According to transition-state theory with Eckart tunneling on PW6B95-D3(BJ)//ωB97X-D3(BJ), the gas-phase ligand exchange RuF5 + SiH2Cl2 → RuClF4 + SiH2ClF (remark: not checked against measurements; overstated, as the saddle lies below the reactants) has a log10 rate constant (cm3 molecule-1 s-1, 100 °C, high-P limit) of -9.6, a log10 rate constant (cm3 molecule-1 s-1, 200 °C, high-P limit) of -9.7, a log10 rate constant (cm3 molecule-1 s-1, 300 °C, high-P limit) of -10.2 and a log10 rate constant (cm3 molecule-1 s-1, 400 °C, high-P limit) of -10.8.

According to r2SCAN+rVV10, a Si atom (in H8NSi3; bonded to 2 H and N, and to 3 O of the surface) of reacted trisilylamine (split into H8NSi3 (on Al and O) and H (on Al)) on Al<sub>2</sub>O<sub>3</sub>(0001) (α phase, clean surface) (coverage 0.73 per nm²) (remark: other products may be lower) has a smallest bond length d(Si–H) of 1.48 Å, a length of the longest silicon–hydrogen bond of 1.50 Å, a r(Si-N) of 2.04 Å, a minimum adsorbate–substrate bond length d(Si–O) of 1.83 Å, a longest adsorbate–surface Si–O bond of 2.02 Å and a vertical offset Δz from the highest non-H atom of the pre-adsorption surface of 1.1 Å.

According to PBE0-D3(BJ)/SMD//B3LYP-D4 with no outer waters and a literature proton hydration energy, the reaction [Ru(NO<sub>3</sub>)(H<sub>2</sub>O)<sub>5</sub>]⁺(aq) ⇌ [Ru(NO<sub>3</sub>)(OH)(H<sub>2</sub>O)<sub>4</sub>](aq) + H⁺(aq) (ligand, in any protonation state: nitrate) (remark: the same calculation in ωB97M-V/SMD missed its lab check; the method's mean absolute error on like measurements is 4.1 log units) has an acid dissociation constant (pKa) at 25 °C of 12.8.

At the PBEsol on r2SCAN geometries level, Si-site P at a (110) planar stacking fault (SF) in tungsten disilicide (WSi<sub>2</sub>) in I4/mmm, No. 139 (with a shift of 1/4[1-11]) (remark: not checked against measurements) shows an E<sub>seg</sub> at the site nearest the fault plane, negative for binding of 0.200 eV and an E<sub>seg</sub> at the most stable site near the fault, negative for binding of 0.038 eV.

According to rev-vdW-DF2, the reaction Ti(N(CH3)2)3Cp(g) + 2 SiHCl3(g) + 3 H2(g) → TiSi2(s) + 3 CH3NCH2(g) + 5/2 C2H4(g) + 6 HCl(g) (remark: this method missed its lab check, putting depositions too far uphill) has a ΔE<sub>rxn</sub> (electronic) of 8.60 eV, a reaction Gibbs energy at 200 °C with all gaseous species at partial pressures of 1 bar of 4.16 eV, a reaction Gibbs energy at 300 °C with all gaseous species at partial pressures of 1 bar of 3.28 eV and a reaction Gibbs energy at 400 °C with all gaseous species at partial pressures of 1 bar of 2.41 eV.

According to rev-vdW-DF2//r2SCAN+rVV10, the reaction [C4H7O]* + Ru(EtCp)2 → EtCp* + [C4H7O]Ru(EtCp)* (Ru(EtCp)2 = bis(ethylcyclopentadienyl)ruthenium) at a full inhibitor layer of butanal (bound by butanal → C4H7O* + ½ H2; 6.1 per nm²), less one molecule per cell, on clean Co(0001) surface (1.47 nm² cell) (remark: not checked against measurements; a structure isn't fully relaxed; from a constrained structure, not a true saddle; the reference layer relaxed to a lower form) has a transition-state energy relative to the separated reactants of 5.74 eV and an activation barrier from the adsorbed state of 6.16 eV.

According to harmonic transition-state theory on r2SCAN+rVV10//rev-vdW-DF2, the reaction Co(acac)2* → Co(CH3C(O)CHC(CH2)O)(acac)* + H* on Co/Si-terminated CoSi(100) (acac: acetylacetonate) (remark: the same calculation in rev-vdW-DF2 missed its lab check on barriers; may be bound too weakly, as this method favours another spin; the slab's lower magnetic state isn't used) has a 200 °C forward rate constant, log10(k/s⁻¹) of 6.7, a 300 °C forward rate constant, log10(k/s⁻¹) of 7.5, a 400 °C forward rate constant, log10(k/s⁻¹) of 8.1 and a log10 of the reactive sticking coefficient at 300 °C of 0.0.

At the rev-vdW-DF2//r2SCAN+rVV10 level, MoF<sub>6</sub> on Cl-terminated Si<sub>0.5</sub>Ge<sub>0.5</sub>(100)-(2×1), with one Cl per dimer atom (coverage 0.82 per nm², intact) (remark: not checked against measurements; the gap nearly closes, so it's sensitive to the cell and method; one random arrangement of the alloy) shows an adsorption energy (negative if bound) of -0.19 eV.

According to ωB97X-D3(BJ), the gas-phase abstraction NiCl2 + H → NiCl + HCl has a ΔS of reaction at 1 bar and 298 K of 30.4 J/(mol K) and a zero-point vibrational energy contribution to the heat of reaction of 14.0 kJ mol⁻¹.

According to LC-ωPBE-D3(BJ)/SMD//B3LYP-D4, the aqueous cleavage of the Si-O bond of Si(CH3)3-OSi(OH)3 (a cluster model of a silylated oxide or low-k film) by NH3 (3 further explicit waters, etchant at 1 mol/L, direct path with no adduct) (remark: this method missed its lab check) has an effective activation Gibbs energy at 25 °C (maximum rise above the lowest preceding minimum, reactants included) of 108.6 kJ mol⁻¹ and a decadic logarithm of the Eyring–Polanyi rate per bond in s⁻¹ at 25 °C with etchant at 1 mol dm⁻³ of -6.2.

According to scalar-relativistic ωB97M-V, a free pair of neutral iron and germanium atoms (lowest electronic state found, spin-unrestricted) (remark: unlike r2SCAN's) has a N↑ − N↓ at 1.2 Å separation of 0.00.

According to ωB97M-V/SMD//B3LYP-D4, Si–N bond cleavage by HF together with H<sub>3</sub>O⁺ in the silicon nitride cluster model Si(NH<sub>2</sub>)F<sub>2</sub>-NH<sub>2</sub> in aqueous solution (3 further explicit waters, etchant at 1 mol/L, its parts already together, associative path) (remark: this method missed its lab check) has an E<sub>elec</sub> of the Si–O bond-forming transition state TS3 relative to the sum of the isolated reactant energies of -160.9 kJ mol⁻¹, an E(adduct INT4) − E(separated reactants) of -222.6 kJ mol⁻¹, a ΔE<sub>el</sub>(TS4, H transfer) vs. separated reactants of -203.0 kJ mol⁻¹, a ΔE<sub>elec</sub> of the adduct Int5 relative to infinitely separated reactants of -212.7 kJ mol⁻¹, a ΔE<sub>elec</sub>(separated reactants → TS5, Si–N bond breaking) of -142.3 kJ mol⁻¹ and a relative electronic energy of the product complex (separated reactants set to zero) of -230.3 kJ mol⁻¹.

At the PBEsol level, the band of the symmetric Si-H stretch of SiH2 bonded to Ge and Si (one mode per cell) at the reacting site before the step SiH2* → SiH* + H* (bridging neighbouring atoms of two dimers in one row (Si and Ge)) on otherwise clean Si(001)-2×1 (2.4 nm² cell) shows a bond length averaged over the stretching bonds of 1.507 Å.

According to r2SCAN+rVV10, the vacancy left by removing a top Cu atom (originally bonded to 1 O) and putting 1 H in its place on bare Cu<sub>2</sub>O(111) surface (1.24 nm² cell) (remark: not checked against measurements; its electronic state is in doubt) has a change in energy once the other metal atoms can change sites of -0.21 eV.

According to r2SCAN, a Zn atom (neighbours O at 1.90, 1.96, 1.99 and 2.13 Å; nearest metal Ga at 2.72 Å; 2.5 Å from the defect) at interstitial H (charge +1; as a hydroxyl; nearest metals In at 2.5 Å, Zn at 2.5 Å, In at 2.7 Å, In at 2.7 Å and Zn at 2.7 Å) in a-InGaZnO (In:Ga:Zn = 1:1:2) (remark: not checked against measurements; a learned potential made the glass; without the cell's charged background, about 0.2 eV higher per unit of positive charge; with the core hole its sign may differ) has an initial-state Zn 1s core-level binding energy shift relative to the Zn average in the defect-free film of 0.39 eV and an initial-state Zn 1s core-level binding energy shift relative to the same atom in the defect-free structure of 0.43 eV.

According to HSE06, MgGa<sub>2</sub> in P6<sub>3</sub>/mmc, No. 194 (r2SCAN structure) has a product of bulk resistivity and electron mean free path for current along a, with constant mean free path of 15.0 ×10⁻¹⁶ Ω m², a ρ₀λ product along c (constant mean free path approximation) of 21.2 ×10⁻¹⁶ Ω m² and a ρλ (constant λ, from direction-averaged σ) of 16.6 ×10⁻¹⁶ Ω m².